{"formula": "[MnCl2(OH)(H2O)2]⁻(aq)", "case": "trigonal bipyramidal, sextet", "xc": "ωB97M-V/SMD//B3LYP-D4 with 12 explicit outer waters", "sum of IAO charges on the outer-shell water molecules [e]": -0.29}
{"formula": "aqueous [VOCl2(H2O)3]⁺", "case": "octahedral, singlet", "xc": "ωB97M-V/SMD//B3LYP-D4 with 12 explicit outer waters", "sum of IAO charges on the outer-shell water molecules [e]": 0.57}
{"formula": "[CrF2(H2O)3](aq)", "case": "square pyramidal, quintet", "xc": "ωB97M-V/SMD//B3LYP-D4 with 12 explicit outer waters", "sum of IAO charges on the outer-shell water molecules [e]": 0.09}
{"formula": "[Zr(NH2O)(OH)3(H2O)2](aq)", "case": "pentagonal bipyramidal, singlet, ligand bound by 1 O on N and 1 amine N; ligand, in any protonation state: hydroxylamine", "xc": "ωB97M-V/SMD//B3LYP-D4 with 12 explicit outer waters", "sum of IAO charges on the outer-shell water molecules [e]": -0.17}
{"formula": "aqueous [CrCl2(H2O)3]", "case": "square pyramidal, quintet", "xc": "ωB97M-V/SMD//B3LYP-D4 with 12 explicit outer waters", "sum of IAO charges on the outer-shell water molecules [e]": 0.19}
{"formula": "[Co(C7H6N2)(H2O)5]²⁺(aq)", "case": "octahedral, quartet, ligand bound by 1 ring N, protonated at ring N; ligand, in any protonation state: benzimidazole", "xc": "ωB97M-V/SMD//B3LYP-D4 with 12 explicit outer waters", "sum of IAO charges on the outer-shell water molecules [e]": 0.58}
{"formula": "[TeO(HO2)(OH)4]⁻(aq)", "case": "octahedral, singlet, ligand bound by 1 O, protonated at O; ligand, in any protonation state: peroxide", "xc": "ωB97M-V/SMD//B3LYP-D4 with 12 explicit outer waters", "sum of IAO charges on the outer-shell water molecules [e]": -0.17}
{"formula": "aqueous [RuO2F2(H2O)2]", "case": "octahedral, triplet", "xc": "ωB97M-V/SMD//B3LYP-D4 with 12 explicit outer waters", "sum of IAO charges on the outer-shell water molecules [e]": 0.33}
{"formula": "aqueous [Fe(NH3)5(H2O)]³⁺", "case": "octahedral, doublet", "xc": "ωB97M-V/SMD//B3LYP-D4 with 12 explicit outer waters", "sum of IAO charges on the outer-shell water molecules [e]": 0.46}
{"formula": "[RuF(OH)4(H2O)]⁻(aq)", "case": "octahedral, S = 1", "xc": "ωB97M-V/SMD//B3LYP-D4 with 12 explicit outer waters", "remark": "a structure keeps a stray imaginary mode", "sum of IAO charges on the outer-shell water molecules [e]": -0.31}
{"formula": "[Si(C7H5O3)(OH)3](aq)", "case": "tetrahedral, singlet, ligand bound by 1 carboxyl O, protonated at phenolic O; ligand, in any protonation state: salicylate", "xc": "ωB97M-V/SMD//B3LYP-D4 with 12 explicit outer waters", "sum of IAO charges on the outer-shell water molecules [e]": 0.19}
{"formula": "aqueous [MoO3(C2H4NO2)(OH)]²⁻ ion", "case": "trigonal bipyramidal, singlet, ligand bound by 1 amine N; ligand, in any protonation state: glycinate", "xc": "ωB97M-V/SMD//B3LYP-D4 with 12 explicit outer waters", "sum of IAO charges on the outer-shell water molecules [e]": -0.63}
{"formula": "[Bi(NH3)(H2O)7]3+ in water", "case": "triangular dodecahedron, spin multiplicity 1", "xc": "ωB97M-V/SMD//B3LYP-D4 with 12 explicit outer waters", "sum of IAO charges on the outer-shell water molecules [e]": 0.71}
{"formula": "[Hf(C2H3O2)2(OH)2(H2O)2](aq)", "case": "pentagonal bipyramidal, singlet, ligand bound by 3 carboxyl O; ligand, in any protonation state: acetate", "xc": "ωB97M-V/SMD//B3LYP-D4 with 12 explicit outer waters", "sum of IAO charges on the outer-shell water molecules [e]": -0.01}
{"formula": "aqueous [Ta(C5HF6O2)(OH)4]", "case": "octahedral, singlet, ligand bound by 2 carbonyl O; ligand, in any protonation state: hexafluoroacetylacetonate", "xc": "ωB97M-V/SMD//B3LYP-D4 with 12 explicit outer waters", "sum of IAO charges on the outer-shell water molecules [e]": 0.17}
{"formula": "[Ce(SO4)2(OH)(H2O)3]⁻(aq)", "case": "dodecahedral, singlet, ligand bound by 4 sulfuryl O; ligand, in any protonation state: sulfate", "xc": "ωB97M-V/SMD//B3LYP-D4 with 12 explicit outer waters", "sum of IAO charges on the outer-shell water molecules [e]": 0.06}